Computed values

ωB97M-V/SMD//B3LYP-D4 gives the aqueous oxidation of the Si-Si bond of SiH(OSiH3)(SiH3)-SiH3 (a cluster model of silicon's native oxide) by peracetic acid with HF (microsolvated by 3 additional waters, 1 M etchant with its components preassociated, oxidation via a stepwise route) (remark: this method missed its lab check) a gas-phase electronic component of the free-energy barrier at 25 °C of 28.3 kJ mol⁻¹, a contribution of implicit solvation to the free energy of activation at 25 °C of 2.9 kJ mol⁻¹, a ZPE contribution to ΔG‡ at 25 °C of 1.8 kJ mol⁻¹, a thermal enthalpy correction to ΔG‡ (excluding ZPE) at 25 °C of -2.3 kJ mol⁻¹ and an entropic barrier −TΔS‡ at 25 °C of 61.5 kJ mol⁻¹.

ωB97M-V/SMD//B3LYP-D4 predicts that the breaking of the Al-As bond in a cluster model of AlAs, AlCl2(H2O)-AsH2, on reaction with HCl in the aqueous phase (pathway with the new ligand coordinating to the metal first, 3 additional explicit waters, preformed etchant complex at 1 mol/L) (remark: this method missed its lab check; the metal has fewer neighbors than in many solids, so may react far more easily than its film; the metal may hold too few waters; ωB97M-V's barriers on metals are below measured ones) has a gas-phase electronic component of the free-energy barrier at 25 °C of 45.8 kJ mol⁻¹, a contribution of implicit solvation to the free energy of activation at 25 °C of 0.5 kJ mol⁻¹, a ZPE contribution to ΔG‡ at 25 °C of 0.3 kJ mol⁻¹, a thermal enthalpy correction to ΔG‡ (excluding ZPE) at 25 °C of -1.2 kJ mol⁻¹ and an entropic barrier −TΔS‡ at 25 °C of 2.1 kJ mol⁻¹.

ωB97M-V/SMD//B3LYP-D4 predicts that the breaking of the Si-O bond in a cluster model of SiO2, SiF3-OSi(OH)3, on reaction with HF in the aqueous phase (associative pathway, 4 additional explicit waters, etchant concentration 1 mol/L) (remark: this method missed its lab check) has a gas-phase electronic component of the free-energy barrier at 25 °C of 45.5 kJ mol⁻¹, a contribution of implicit solvation to the free energy of activation at 25 °C of -21.2 kJ mol⁻¹, a ZPE contribution to ΔG‡ at 25 °C of -1.2 kJ mol⁻¹, a thermal enthalpy correction to ΔG‡ (excluding ZPE) at 25 °C of -2.1 kJ mol⁻¹ and an entropic barrier −TΔS‡ at 25 °C of 4.4 kJ mol⁻¹.

ωB97M-V/SMD//B3LYP-D4 gives the aqueous cleavage of the Si-N bond of Si(OSi(OH)3)(OH)2-NHSiH3 (a cluster model of nitride with silica on it) by H2PO4⁻ (associative pathway, 3 additional explicit waters, etchant concentration 1 mol/L) (remark: this method missed its lab check; ωB97M-V's Si-N barriers are far below those from measured etch rates) a gas-phase electronic component of the free-energy barrier at 25 °C of 139.4 kJ mol⁻¹, a contribution of implicit solvation to the free energy of activation at 25 °C of -104.3 kJ mol⁻¹, a ZPE contribution to ΔG‡ at 25 °C of 4.8 kJ mol⁻¹, a thermal enthalpy correction to ΔG‡ (excluding ZPE) at 25 °C of -5.8 kJ mol⁻¹ and an entropic barrier −TΔS‡ at 25 °C of 12.5 kJ mol⁻¹.